Simulation summary

Calculations on the CH$_2$C(O)CHC(CH$_2$)O* + O* → CH$_2$C(O)CHC(CH)O* + OH* step on the (111) surface of Pt with r2SCAN+rVV10//rev-vdW-DF2 (remark: the same calculation in rev-vdW-DF2 missed its lab check) yield a reaction barrier referenced to the separately adsorbed reactants of 1.75 eV.